Simulation summary

- Zn-on-Al substitutional defect near the amorphous Al2O3/amorphous InGa3Zn2O8 heterointerface, interface 1, depth 0.7 Å into a-Al2O3, 6 oxygen neighbors: DFT-HSE06 (remark: one site in one model; the glass itself may hold the carrier; involves a charge at which the stack's own anions bond to each other; not converged with the cell's size; this method missed its lab check; includes rebonding) ΔQ = (Σ m_i ΔR_i²)^½ between charge states +1 and 0 5.6 amu^½ Å
- β-phase Si3N4 (0001) surface with areal densities of 6.0 NH2/nm² and 6.0 NH/nm², band of the scissor of NH2 bonded to Hf and Si (mixed with the scissor of NH2 bonded to Hf; 4 modes per cell) at the reacting site before the step N-HfCl2(NH2)* + NH3 → N-HfCl(NH2)2* + HCl (earlier: HfCl4 binds at N-H and loses Cl as HCl, then NH3 replaces the grafted group's Cl with NH2, releasing HCl), lateral cell size 1.5 nm²: r2SCAN+rVV10 weight of the assigned motion in the band 74 %
- gas-phase dissociative electron attachment e⁻ + Ga(OH)(Me-amd)2 → Ga(Me-amd)2 + OH⁻, Me-amd: N,N'-dimethylacetamidinato: B2GP-PLYP-D3(BJ)//ωB97X-D3(BJ) (remark: not checked against measurements) thermochemical reaction threshold ΔE(0 K) 2.90 eV
- trivalent silicon defect bonded to three carbon atoms near the interface of SiO2 on the polar faces of 4H-SiC, 0.8 Å into the 4H-SiC from interface 1, the Si face, (0001), of 4H-SiC against SiO2, total charge 0, reaction: Si• + H2S → Si-SH + H: HSE06 + transition-state theory with a kT/h prefactor (remark: one path at one site in one model; more than one step, with one saddle converged; not checked against measurements) log10 of the ZPE-corrected forward rate constant in s⁻¹ at 125 °C -5.6, log10 of the ZPE-corrected forward rate constant in s⁻¹ at 400 °C 2.2